DFT results

When B diffusion along the coincident-site Cu(111)/Si3N4(0001) heterointerface (β-Si3N4) (coincidence-site match of 9:1 surface cells, θ = 0°, Si3N4 strain -0.3%, -0.3%) is calculated with PBEsol (remark: the same calculation in r2SCAN missed its lab check; an idealized interface), the energy of the substitutional B above the most stable state of B there is 0.00 eV and the energy of the interstitial B above the most stable state of B there is 0.05 eV.